First-principles data

compound & system & method & remark & result \\
\hline
amorphous In-Ga-Zn-O (In:Ga:Zn = 2:3:1) & nearest metal to an H on metal at an O vacancy holding two H (charge 0) & HSE06 ΔSCF on r²SCAN geometries & not checked against measurements; a learned potential made the glass; some sites include a lasting rearrangement of the glass & In 3d core-level shift (CLS) from the mean In 3d BE of the defect-free film, maximum across the 5 sites that are In 0.22 eV; 1σ spread of the In 3d core-level binding-energy shift over 5 sites where that atom is In 0.17 eV \\
am-In2O3 & In atom (with a share of the trapped electrons; neighbours O at 2.16, 2.16, 2.26, 2.37 and 2.58 Å; nearest metal In at 2.86 Å; 3.84 Å from the defect) at interstitial H (charge -1; as a hydroxyl; nearest metals In at 2.4 Å, In at 2.5 Å, In at 2.7 Å, In at 2.9 Å and In at 2.9 Å) & LAK ΔSCF on r²SCAN geometries & not checked against measurements; a learned potential made the glass; it may ionize in a larger cell; metals trap two of the electrons, and in HSE06 such forms are almost never as stable as charge +1; includes a lasting rearrangement of the glass; without the cell's charged background, about 0.2 eV higher per unit of positive charge & In 3d binding energy relative to the average for indium in the defect-free film -0.41 eV \\
amorphous In-Ga oxide (In:Ga = 1:1) & In atom (neighbours O at 2.13, 2.15, 2.16, 2.17, 2.19 and 2.31 Å; nearest metal Ga at 2.95 Å; 2.83 Å from the defect) at interstitial H (charge +1; as a hydroxyl; nearest metals Ga at 2.5 Å, In at 2.6 Å, Ga at 2.6 Å, Ga at 2.7 Å and In at 2.8 Å) & LAK ΔSCF on r²SCAN geometries & not checked against measurements; a learned potential made the glass; includes a lasting rearrangement of the glass; without the cell's charged background, about 0.2 eV higher per unit of positive charge & In 3d binding energy relative to the average for indium in the defect-free film 0.32 eV \\
amorphous In-Ga-O with In:Ga = 3:1 & In atom (neighbours O at 2.09, 2.09, 2.15, 2.17 and 2.19 Å; H at 1.92 Å; nearest metal In at 3.02 Å; 1.92 Å from the defect) at interstitial H (charge -1; as H on metal; nearest metals In at 1.9 Å, In at 1.9 Å, In at 2.4 Å, In at 3.1 Å and In at 3.2 Å) & LAK ΔSCF on r²SCAN geometries & not checked against measurements; a learned potential made the glass; usually not the lowest form at this charge; without the cell's charged background, about 0.2 eV higher per unit of positive charge & In 3d binding energy relative to the average for indium in the defect-free film -0.67 eV \\